According to r²SCAN+rVV10, Hf(10-10) on Cu₂ZnSiS₄(110) has a shortest distance across of 2.53 Å and an interface dipole of -0.335 eV.

At the r²SCAN with HSE06 band edges level, Lu/Cd₂SeTe(001) (remark: this method failed a lab check: a barrier's change between two contacts on one III–V crystal; this method failed a lab check: a barrier's change between two nitrides or other such compounds on Si or Ge) shows an electron barrier of -0.185 eV and a hole barrier of 1.28 eV.